Computed values

RPBE//rev-vdW-DF2 gives the decomposition of chemisorbed or physisorbed AlCl$_{2}$ to surface-bound AlCl and Cl on Al/Ni-terminated NiAl(110) (remark: this method puts whole depositions too far uphill) a reaction energy (each species adsorbed separately) of 0.50 eV.